Simulation summary

Task: estimate the DFT-PBEsol result for CsLaTa2O6 (Fm-3m, cubic).
Answer: lowest optical phonon at the zone centre (negative if imaginary) -50.08 cm⁻¹

Task: estimate the MACE-MPA-0 (machine-learned potential) result for SrPtCd6 (P4/mmm, tetragonal).
Answer: lowest optical phonon at the zone centre (negative if imaginary) 37.79 cm⁻¹

Q: What does SevenNet-l3i5 (machine-learned potential) give for TiTa3Nb2Ru6 (P4mm, tetragonal)?
A: The lowest optical phonon at the zone centre (negative if imaginary) is -58.67 cm⁻¹.

Task: estimate the DFT-PBEsol result for MgGa2 (I4/mmm, tetragonal).
Answer: lowest optical phonon at the zone centre (negative if imaginary) 78.40 cm⁻¹

Task: estimate the rVV10 result for C10H2F4O2S (P-1) (at 2 GPa).
Answer: lowest optical phonon at the zone centre (negative if imaginary) 64.26 cm⁻¹

Q: What does PET-OMAD-S (machine-learned potential) give for Pd2Ge3 (P6_3/mmc, hexagonal)?
A: The lowest optical phonon at the zone centre (negative if imaginary) is 42.00 cm⁻¹.

Q: What does MACE-MPA-0 (machine-learned potential) give for AgCu (R-3m, rhombohedral)?
A: The lowest optical phonon at the zone centre (negative if imaginary) is 89.19 cm⁻¹.

Q: What does rVV10 give for C20H28Cl2O4 (P21/c)?
A: The lowest optical phonon at the zone centre (negative if imaginary) is 23.88 cm⁻¹.

Q: What does SevenNet-l3i5 (machine-learned potential) give for LaAuCu2 (Amm2)?
A: The lowest optical phonon at the zone centre (negative if imaginary) is 45.20 cm⁻¹.

Q: What does r²SCAN+D3(BJ) give for COS (R3m) (at 4.5 GPa)?
A: The lowest optical phonon at the zone centre (negative if imaginary) is 173.7 cm⁻¹.

Q: What does PET-OMAD-S (machine-learned potential) give for Y4Ir7Si6 (Im-3m)?
A: The lowest optical phonon at the zone centre (negative if imaginary) is 78.07 cm⁻¹.

Q: What does PET-OMAD-S (machine-learned potential) give for InGeP (R3m)?
A: The lowest optical phonon at the zone centre (negative if imaginary) is 42.15 cm⁻¹.

Task: estimate the PET-OMat-S (machine-learned potential) result for OsPt6Ni (P4/mmm, tetragonal).
Answer: lowest optical phonon at the zone centre (negative if imaginary) 80.58 cm⁻¹

Task: estimate the DFT-PBEsol result for Ni5CuIn9 (P31m, trigonal).
Answer: lowest optical phonon at the zone centre (negative if imaginary) 46.86 cm⁻¹

Task: estimate the PET-MAD-S 1.6 (machine-learned potential) result for MgLu3Rh3Zn2 (Amm2, orthorhombic).
Answer: lowest optical phonon at the zone centre (negative if imaginary) 72.59 cm⁻¹

Task: estimate the DFT-PBEsol result for Pb3MgSe4 (I4/mmm).
Answer: lowest optical phonon at the zone centre (negative if imaginary) -63.19 cm⁻¹, onset of strong absorption (10 per μm) 1.480 eV, reflectance at 589 nm 52.00 %, refractive index at 589 nm 5.282, extinction coefficient at 589 nm 2.134 and refractive index at 193 nm 1.426